Formula & Space group & Functional & Remark & Energy of mixing ΔE_mix (reference states: V5Al and Ti5Al, both in space group Cmmm) [meV/atom] \\
\hline
AlV2Ti3 & Cmmm, no. 65 & vdW-DF2 & doubtful: the cell and its end members may not have kept one structure & 47.27 \\